Simulation summary

The (11-20) surface of Cs2NaFeH6 in P-3m1 (12.3 Å film) was studied in optPBE-vdW, where its largest local spin magnetic moment μ_spin equals 1.189 μ_B.

The (10-10) surface of hexagonal CsVCl3 in P63/mmc (12.4 Å film) was studied in DFT-r2SCAN (remark: not the ground state), where its largest local spin magnetic moment μ_spin equals 2.610 μ_B.

Rb2NiCl5 in I4mm was studied in r²SCAN+rVV10, where its largest local spin magnetic moment μ_spin equals 0.845 μ_B.

The (010) surface of CaMnF6 in C2/m (14.3 Å film) was studied in DFT (LDA), where its largest local spin magnetic moment μ_spin equals 2.787 μ_B.

zinc vanadium oxide (Zn2VO4) in Imma, No. 74 was studied in optB88-vdW+U, where its largest local spin magnetic moment μ_spin equals 1.012 μ_B.

Within MGGAC, strontium iridium oxide (Sr4IrO6) in R-3c, No. 167 is found to have a largest local spin magnetic moment μ_spin of 0.610 μ_B.

Measurements on KMnCl3 (orthorhombic, Pnma) find an ordered moment of 3.78 μB (for Mn, 1.4 K). Within HSE03, potassium manganese chloride (KMnCl3) in P4/mbm, No. 127 (remark: not the ground state) is found to have a largest local spin magnetic moment μ_spin of 4.599 μ_B.

The (0 1 0) surface of MnCu2Zn6 intermetallic in C2/m, No. 12 (7.6 Å thick layer) was studied in DFT-HSE06 (remark: not the ground state), where its largest local spin magnetic moment μ_spin equals 4.239 μ_B.

The (010) surface of GdSi in Pnma (3.8 Å film) was studied in HISS, where its largest local spin magnetic moment μ_spin equals 7.102 μ_B.

Within DFT-r2SCAN, Rh substituting for Sn in ilmenite CdSnO3 in R-3 (1 in 8) (remark: doubtful: the run may have ended in a false, metastable or unconverged electronic or spin state) is found to have a largest local spin magnetic moment μ_spin of 0.546 μ_B.

Within DFT-HSE06, Ba2 Cr2 Cu2 S1 Te5 in Pm, No. 6 is found to have a largest local spin magnetic moment μ_spin of 3.436 μ_B.

Within DFT-PBEsol, arsenic at the selenium position in H1 Na1 Se1 in Ama2, No. 40 (1-in-16 replacement) (remark: doubtful: the result may have an error that comes from the set-up or the analysis) is found to have a largest local spin magnetic moment μ_spin of 0.097 μ_B.